{"compound": "cubic HfOZr₃", "space_group": "Pm3̄m", "method": "HSE12", "theoretical band gap [eV]": 0.0}
{"compound": "triclinic Mo₃Se₆TaTe₂", "space_group": "P1", "system": "neutral interstitial Mo, 24-atom cell, from the pure elements", "method": "SG4", "remark": "doubtful: it includes the strain energy of another functional's geometry", "formation energy [eV]": 1.3}
{"compound": "orthorhombic Cr₂MnO₈W", "space_group": "Cmmm", "method": "hybrid DFT (HSE06)", "remark": "not the ground state", "density of states within about 0.4 eV of the Fermi level [states/eV per atom]": 0.012, "largest spin moment on one atom [μB]": 2.908}
{"compound": "Ca2Pd3Si", "space_group": "R-3m", "system": "As substituting for Si, 1 in 4", "method": "DFT (r2SCAN)", "density of states within about 0.4 eV of the Fermi level [states/eV per atom]": 0.363}
{"compound": "wurtzite CdTe", "space_group": "P63mc", "system": "Sn substituting for Te, 1 in 18", "method": "DFT (r2SCAN)", "substitution energy [eV]": 3.0}
{"compound": "tetragonal Ge₂SiTa", "space_group": "P4̄m2", "method": "DFT (LDA)", "remark": "doubtful: it includes the strain energy of another functional's geometry", "energy of mixing from SiGe and TaGe in the F-43m structure [meV/atom]": 155.8}
{"compound": "(100)-oriented orthorhombic NbNi₄ surface", "space_group": "Imma", "system": "7.6 Å film", "method": "r2SCAN+rVV10", "theoretical band gap [eV]": 0.0}
{"compound": "(0001)-oriented hexagonal H₃O₃Tb surface", "system": "8.8 Å film", "method": "MACE-MPA-0 (machine-learned potential)", "surface energy [J/m2]": 0.6}
{"compound": "Al7P3As3Sb", "space_group": "Imm2", "system": "neutral As vacancy (site 3 of 3), 28-atom cell", "method": "RS-DDH", "remark": "doubtful", "net spin moment of the cell [μB]": 0.000, "largest spin moment on one atom [μB]": 0.000}
{"compound": "BaIr2", "space_group": "P4332", "method": "DFT-PBEsol", "lowest optical phonon at the zone centre (negative if imaginary) [cm⁻¹]": 54.55}
{"compound": "Sc3In", "space_group": "Pm-3m", "system": "neutral In vacancy, 32-atom cell", "method": "rev-vdW-DF2", "density of states within about 0.4 eV of the Fermi level [states/eV per atom]": 1.568}
{"compound": "(001)-oriented FeSi-type GaPd surface", "system": "7.3 Å film", "method": "DFT (r2SCAN)", "mean distance to the nearest neighbour [Å]": 2.538, "distance between the film's outermost nuclei [Å]": 5.558, "shortest distance between two atoms [Å]": 2.515}